Computed values

Formula & Space group & expt. & Method & Shear modulus [GPa] & Young's modulus [GPa] \\
\hline
copper silicide (Cu4Si) & No. 198 & - & DFT (r2SCAN) & 57 & 154 \\
Ge2P2Se6 & P21/c & - & r2SCAN+D4 & 12 & 29 \\
NaMg3AlTe5 & P213 & - & r2SCAN+rVV10 & 13 & 33 \\
cesium lanthanum silver selenide (CsLa2AgSe4) & No. 12 & - & r2SCAN+rVV10 & 21 & 53 \\
FeSn22SbO48 & No. 35 & - & DFT (r2SCAN) & 98 & 254 \\
titanium aluminum boride (Ti8AlB18) & No. 191 & - & DFT (r2SCAN) & 257 & 577 \\
gallium boride (GaB6) & No. 166 & - & DFT (r2SCAN) & 83 & 211 \\
Th2Ta4Al7 & R-3m & - & DFT (r2SCAN) & 81 & 197 \\
intermetallic LiFe2Ir4Ga & No. 141 & - & DFT (r2SCAN) & 116 & 298 \\
zirconium niobium silicide (Zr2NbSi2) & No. 65 & - & DFT (r2SCAN) & 109 & 266 \\
LiCuAl2Ge4N8 & No. 1 & - & DFT (r2SCAN) & 105 & 263 \\
Zr3Mo4Ge2Si2 & No. 71 & - & DFT (r2SCAN) & 93 & 238 \\
intermetallic Ti2Fe4BeAl & No. 123 & - & DFT (r2SCAN) & 34 & 92 \\
scandium hafnium zirconium nitride (ScHf2ZrN5) & No. 63 & - & DFT (r2SCAN) & 127 & 322 \\
LiBiCuSbS4 & No. 31 & - & r2SCAN+D4 & 21 & 54 \\
Hf5InSb3 & P63/mcm & - & DFT (r2SCAN) & 61 & 156 \\
HfTe4 & P21/m & - & r2SCAN+D4 & 16 & 39 \\
thallium lutetium fluoride (TlLuF6) & No. 148 & - & DFT (r2SCAN) & 13 & 26 \\
platinum rhodium selenide (Pt3Rh4Se13) & No. 147 & - & r2SCAN+rVV10 & 36 & 91 \\
Mg4SnGe11Se24 & P2 & - & r2SCAN+rVV10 & 23 & 58 \\
lithium uranium oxide (Li4UO5) & No. 87 & - & r2SCAN+rVV10 & 58 & 144 \\
CuAl3PN5 & C2221 & - & r2SCAN+rVV10 & 125 & 315 \\
rubidium gallium telluride (RbGaTe2) & No. 140 & - & r2SCAN+rVV10 & 14 & 35 \\
orthorhombic CsPbBr3 & - & Young's modulus 15.8 GPa & r2SCAN+rVV10 & 7 & 19 \\
SrLaInSeS3 & No. 26 & - & r2SCAN+rVV10 & 30 & 77 \\
Heusler Cu2ZrAl & - & - & DFT (r2SCAN) & 55 & 147 \\
titanium tantalum carbide (Ti2TaC3) & No. 71 & - & DFT (r2SCAN) & 219 & 524 \\
Na2DyTcO6 & P21/c & - & DFT (r2SCAN) & 61 & 152 \\
zirconium indium carbide (Zr6In2C) & No. 225 & - & DFT (r2SCAN) & 33 & 91 \\
intermetallic Li4MgPd4Al & No. 65 & - & DFT (r2SCAN) & 32 & 77 \\
Ba2Nb2O5N & P4/mmm & - & DFT (PBEsol) & 110 & 276 \\
manganese titanium nitride (MnTi3N4) & No. 123 & - & DFT (r2SCAN) & 178 & 436 \\